Simulation summary

We ran PBEsol on BaIrSiO6 (P312) (+6.75% shear strain between [0001] and [11-20]) and found that its density of states within about 0.2 eV of the Fermi level is 0.609 states/eV per atom, its spin polarisation near the Fermi level is 27.47 % and its largest spin moment on one atom is 0.643 μB.

When C3Ge2Sn5 (P3m1, No. 156) ([1-100], [11-20] shear strain component = +1.12%) is calculated with PET-OMAD-S (machine-learned potential), the energy relative to the unstrained cell is 0.282 meV/atom and the shear stress is 0.372 GPa.

When ordered TaW0.5Mo0.5Se4 (P-6m2, No. 187) is calculated with HSE06+D3(BJ), the density of states within about 0.4 eV of the Fermi level is 0.267 states/eV per atom.

When Mg2Zn2S3Se (C2/m) is calculated with PBEsol, the energy of formation is -0.97 eV/atom.